DFT results

Within r²SCAN, magnesium tantalate(311) surface (Pbcn) is found to have a surface energy of 1.2 J/m2.
Within r²SCAN, RbYZnTe3(010) surface (Cmcm) (remark: may be polar) is found to have a surface energy of 0.6 J/m2.
Within r²SCAN, LiNbO3-type zinc metastannate(10-17) surface (R3c) is found to have a surface energy of 1.6 J/m2.
Pt7Ag3(001) surface (Amm2) was studied in r²SCAN, where its surface energy equals 1.6 J/m2.
Within PBEsol, Ti4Zn2O(111) surface (C2/m) is found to have a surface energy of 1.9 J/m2.
Y8CN3(01-12) surface (R-3m) was studied in r²SCAN, where its surface energy equals 1.0 J/m2.
ordered AgIn0.5Ga0.5O2(11-1) surface (P2/m) was studied in r²SCAN, where its surface energy equals 0.7 J/m2.
Within r²SCAN, Li2Mg2Ag5(113) surface (P-1) is found to have a surface energy of 0.9 J/m2.
The (001) surface of Na2MnCr2O6 (Cmcm) was studied in r2SCAN+U, where its surface energy equals 0.7 J/m2.
The (110) surface of beta-brass (CuZn) (Pm-3m) was studied in r²SCAN, where its surface energy equals 1.4 J/m2.
Within r²SCAN, the (012) surface of Sc2PdGe (P21/m) is found to have a surface energy of 1.2 J/m2.
The (010) surface of ScAl3N4 (Cm) was studied in r²SCAN, where its surface energy equals 1.9 J/m2.
Within r²SCAN, ordered Hf0.5Ti2.5C2(100) surface (C2/m) is found to have a surface energy of 1.8 J/m2.
Within r²SCAN, Hf6Os7Al16(331) surface (Fm-3m) is found to have a surface energy of 2.1 J/m2.
Within r²SCAN, the (001) surface of LaGdO2 (I41/amd) is found to have a surface energy of 0.9 J/m2.
Zr4O(10-11) surface (R-3) was studied in r²SCAN, where its surface energy equals 2.0 J/m2.
The (211) surface of ZnRh2O4 (Fd-3m) was studied in r²SCAN (remark: may be polar), where its surface energy equals 1.9 J/m2.
Within r2SCAN+rVV10, Y3GaC(210) surface (Pm-3m) is found to have a surface energy of 1.6 J/m2.
Within r²SCAN, Sr8Al11SbO24Se2(120) surface (P-4) is found to have a surface energy of 1.1 J/m2.
Within r²SCAN, Pb2Lu2O7(111) surface (Fd-3m) (remark: may be polar) is found to have a surface energy of 0.9 J/m2.
barium thiosilicate(10-1) surface (P21/m) was studied in r2SCAN+rVV10, where its surface energy equals 0.4 J/m2.
C54-titanium disilicide(311) surface was studied in PBEsol, where its surface energy equals 2.0 J/m2.
Cu2CdSnSeS3(001) surface (Cm) was studied in r²SCAN, where its surface energy equals 0.3 J/m2.
Li2Pt3B(111) surface (P4332) was studied in r²SCAN, where its surface energy equals 1.4 J/m2.